Computed values

Within B3LYP, cerium silver antimonide (CeAg3Sb2) in No. 164 is found to have a magnetic moment of 0.17 Bohr magnetons per atom.

MgAg$_2$SnTe$_4$ in Aem2, No. 39 was studied in SCAN (remark: doubtful: it includes the strain energy of another functional's geometry), where its E$_f$ equals -0.32 eV per atom.

AgPt$_3$Cu$_2$Al$_3$ in Pmm2, No. 25 was studied in MACE-MPA-0 (machine-learned potential) (remark: without LO-TO splitting), where its top zone-centre optical mode equals 381 cm^-1.

Within r²SCAN+rVV10, La$_2$RhIn$_4$Ge$_2$ in I4/mmm, No. 139 is found to have a DOS within ~0.2 eV of E$_F$ of 0.407 states/eV per atom.

Cs$_2$NbO$_3$F in I4mm, No. 107 was studied in HSE06, where its E$_f$ equals -2.60 eV per atom.

Sc$_3$AsS$_3$ in P2$_1$/m, No. 11 was studied in PET-MAD-S 1.6 (machine-learned potential) (remark: without LO-TO splitting), where its top zone-centre optical mode equals 380 cm^-1.

Within r²SCAN, Cd$_2$Hg$_4$Se$_3$S$_3$ in P1, No. 1 (+2% biaxial strain parallel to (010)) is found to have a volume of 28.1 Å^3/atom.

Within MS0, RhRu7 in Fm-3m is found to have a volume of 13.4 Å^3/atom.

Within r²SCAN, Sc$_6$HfZr in Pmm2, No. 25 is found to have a volume of 24.1 Å^3/atom.

SrCuSb$_2$ in P4/nmm, No. 129 was studied in PET-OMat-S (machine-learned potential) (remark: without LO-TO splitting), where its top zone-centre optical mode equals 171 cm^-1.

CrZn$_3$Se$_4$ in P-43m, No. 215 (in the ferromagnetic phase) was studied in PBEsol, where its magnetic moment equals 0.50 Bohr magnetons per atom.

PdSnF$_6$ in R-3m, No. 166 was studied in N12, where its softest optical mode frequency at q = 0 (negative if unstable) equals -85.20 cm^-1.

Within PET-MAD-S 1.6 (machine-learned potential), CsTaBr$_3$ in P6$_3$/mmc, No. 194 is found to have a shear modulus (VRH average) of 11.31 GPa, a VRH Young's modulus of 28.74 GPa, an elastic stiffness coefficient c$_{11}$ of 22.35 GPa, an elastic stiffness coefficient c$_{12}$ of 11.74 GPa, an elastic stiffness coefficient c$_{13}$ of 19.11 GPa and an elastic stiffness coefficient c$_{33}$ of 77.69 GPa.

Cs5AuO2Te in P4/mmm (+1.5% uniaxial strain along [001], other dimensions held) was studied in r²SCAN (remark: doubtful), where its hole conductivity effective mass (directional harmonic mean) equals 1.947 m0.

Within r²SCAN, Nb3TaMo4 in P4/mmm is found to have a bulk modulus B$_0$ of 228 GPa.

Within SCAN+rVV10, PdPt$_3$In$_4$ in Im-3m, No. 229 (under uniaxial strain of +1.5% in the [110] direction) is found to have a DOS within ~0.2 eV of E$_F$ of 0.320 states/eV per atom.

Within vdW-DF, TiCo$_6$Ge$_6$ in P6/mmm, No. 191 (under uniaxial strain of -0.75% in the [0001] direction) is found to have a volume of 13.8 Å^3/atom.

GeSi$_6$C$_6$Sn in R3m, No. 160 was studied in r²SCAN, where its unit-cell edge length a equals 3.219 Å, its unit cell dimension c equals 57.45 Å, its volumetric mass density equals 4.174 g/cm3 and its avg. NN distance r$_{NN}$ equals 1.925 Å.

Fe$_4$RhGa$_5$ in P4/mmm, No. 123 was studied in LDA, where its DOS within ~0.2 eV of E$_F$ equals 0.901 states/eV per atom, its spin polarization near the Fermi level equals -59.67 % and its maximum site-projected spin moment equals 0.686 Bohr magnetons.

Mg$_3$Y$_2$LuN$_3$O$_3$ in C2/m, No. 12 was studied in r²SCAN, where its Y-site bond length averaged over the 6 nearest neighbours equals 2.325 Å.

Y$_6$In$_3$O$_2$ in I4/mmm, No. 139 was studied in MACE-MPA-0 (machine-learned potential), where its volume equals 24.8 Å^3/atom.

Mn$_6$BSi$_2$ in P-62m, No. 189 (spins antiparallel between neighbouring (0001) planes) was studied in r²SCAN, where its R at 589 nm equals 54.34 %, its index of refraction n for 589 nm light equals 4.128, its k at 589 nm equals 3.141, its index of refraction n for 193 nm light equals 1.910 and its k at 193 nm equals 1.924.

Within PET-OMat-S (machine-learned potential), TaMo$_2$ in Fd-3m, No. 227 (in the TaCr$_2$ lattice) is found to have a shear modulus (VRH average) of 79.46 GPa, a VRH Young's modulus of 226.4 GPa, an elastic stiffness coefficient c$_{11}$ of 581.3 GPa, an elastic stiffness coefficient c$_{12}$ of 459.0 GPa, an elastic stiffness coefficient c$_{44}$ of 94.65 GPa and a ν$_H$ of 0.424.

RuAuCu4 in Pmmm was studied in PET-OMat-S (machine-learned potential), where its softest optical mode frequency at q = 0 (negative if unstable) equals 57.46 cm^-1.